DFT results

HSE06 predicts that the (100) surface of monoclinic ScZr2Au6 [C2/m] (6.5 Å film) has a theoretical energy gap of 0.00 eV.

PET-OMat-S (machine-learned potential) predicts that monoclinic La2Cu2AsP [C2/m] has a polycrystalline shear modulus in the Voigt-Reuss-Hill approximation of 61.14 GPa, a VRH Young's modulus of 149.6 GPa, a highest zone-center phonon frequency of the computed cell of 319.0 cm^-1, an enthalpy of mixing ΔH_mix from the P63/mmc end members LaCuP and LaCuAs of 1.377 meV atom⁻¹, a ν (Hill average) of 0.223 and an aggregate compressional wave velocity VP of 5.029 km s⁻¹.

In the lab, SbAsS3 (amorphous) shows an optical gap of 1.93 eV (film, 298 K, indirect allowed Tauc fit, as-prepared, optical transmission). LDA gives a Cl atom occupying a S lattice site (2-fold site) in orthorhombic SbAsS3 [Pnma] (1 in 24) a theoretical maximum bandgap in the neighbourhood of the Fermi energy of 0.843 eV and a theoretical occupied-unoccupied gap of 0.000 eV.

WC predicts that the (100) surface of NbPt6Ni2 [C2/m] (11.0 Å film) has a theoretical energy gap of 0.00 eV.